DFT results

Within GGA-PBEsol, the neutral point defect H_i in ordered Ge0.5Si2.5N4 (Pm, no. 6) (28 atoms/cell) is found to have a largest displacement magnitude among host-lattice atoms of 0.467 Å.
Ti3SnSi4S16 (I-4m2, no. 119) was studied in LDA, where its computed band gap equals 0.40 eV.
Within SevenNet-l3i5 (machine-learned potential), the neutral point defect O_i in TaNbO5 (Pmc21, no. 26) (28-atom supercell, referenced to the pure elements) is found to have a formation energy of 1.47 eV.
a (001)-oriented GeSiN2O surface (P21, no. 4) (9.6 Å thick film) was studied in r²SCAN (remark: doubtful: it includes the strain energy of another functional's geometry), where its γ_surf equals 1.71 J/m2.
CsRbMg2Cl6 (P-6m2) was studied in GGA-PBEsol, where its conduction-band effective mass equals 0.38 m0.
a (11-20)-oriented RuIr surface (P-6m2, no. 187) (8.1 Å thick film) was studied in GGA-PBE (remark: doubtful: it includes the strain energy of another functional's geometry), where its γ_surf equals 3.39 J/m2.
Ge2Si3C3Sn2 (P3m1, no. 156) was studied in r²SCAN, where its a-axis lattice constant equals 3.601 Å and its cell length c equals 14.94 Å.
The neutral point defect v_N in AlBN2 (P-4m2, no. 115) (32 atoms/cell) was studied in SCAN, where its total spin moment ms of the cell equals 1 μB and its maximum atom-resolved spin moment equals 0.148 μB.